GGA-PBE predicts that the (100) surface of YNi2B2C (space group I4/mmm) (5.3 Å film) has a workfunction of 4.1 eV.